Calculated properties

1. low-density non-crystalline InGaZnO$_{4}$ (mass density 5.24 g/cm³), Ga atom (bonded to 4 O at 1.81 to 1.95 Å), pristine, quenched model 6: r²SCAN with semicore states (remark: such values missed their lab check; a learned potential made the glass) nuclear quadrupole coupling constant C_Q of ⁷¹Ga 25.8 MHz
2. quartz (SiO$_{2}$) (P3$_{2}$21), nearest-neighbor $\mathrm{F_{i}}$–$\mathrm{H_{i}}$ pair, total magnetization (μB): 1 for q = -1, 0 for q = -2: DD-r²SCAN (remark: one charge is never the lowest (negative U); the pair isn't bound at some charges; such values missed their lab check) vertical emission energy for radiative capture of an electron by the defect in charge state -1 0.70 eV, vertical photoionization energy for electron emission from charge state -2 5.67 eV, photon energy of vertical emission on hole capture at charge -2, if radiative 4.91 eV, E$_{opt}$ (vertical), hole photoionization to the valence band from charge -1 9.89 eV
3. a-HfO$_{2}$ slab with 6.7 surface OH per nm², reaction Ta(NMe2)5 → Ta(NMe2)4* + NMe2* (with one of the surface's OH pulled off it and onto the Ta, so that the unit has no bond to the surface; Ta(NMe2)5 = pentakis(dimethylamido)tantalum), surface cell area 1.19 nm²: optB88-vdW//r²SCAN+rVV10 (remark: not checked against measurements; a product has no bond to the surface, and might desorb; one patch of a glass that a learned potential made) ΔE$_{r}$ for forming the adsorbed products from the non-interacting reactants -1.11 eV
4. Si(100)-(2×1) with F-saturated dimers (1 F on each dimer Si), recoil ejection of SiF from the surface, outward momentum normal to the surface imparted to the entire SiF moiety, attached via 3 Si–Si bonds with its Si lying 1.51 Å beneath the topmost atom, 1.18 nm² simulation cell, 0 K: DFT-r2SCAN (remark: this method missed its lab check on differences between elements' cohesive energies) energy to remove a neutral SiF fragment to infinity without any relaxation 6.23 eV
5. the reaction CCN* → CN* + C* on Ru(0001): harmonic transition-state theory on RPBE//rev-vdW-DF2 log10 k$_{f}$(200 °C) in s⁻¹ 1.0, log10 k$_{f}$(300 °C) in s⁻¹ 3.0, log10 k$_{f}$(400 °C) in s⁻¹ 4.4, log₁₀(k_−1/s⁻¹), reverse step, per site with θ = 1 for each reacting adsorbate, T = 300 °C 0.4
6. bulk Rh crystal (Fm-3m), etch reaction Rh(s) + Hhfac(g) → Rh(hfac)(g) + 0.5 H2(g): RPBE//r²SCAN+rVV10 (remark: only r2SCAN+rVV10 has a lab check's verdict; a structure isn't fully relaxed; another spin state is close in energy) overall reaction energy per removed atom 3.27 eV